First-principles data

| crystal | space group | functional | computed VBM–CBM gap [eV] |
|---|---|---|---|
| Ga2Al2TeSe5 | P1 | PBEsol+D3(BJ) | 1.04 |